First-principles data

Co3WTi2Ge3 (space group Amm2), (0 1 0) surface plane, d_slab = 5.2 Å by HSE06 (remark: doubtful: it includes the strain energy of another functional's geometry) => surface energy 2.02 J/m²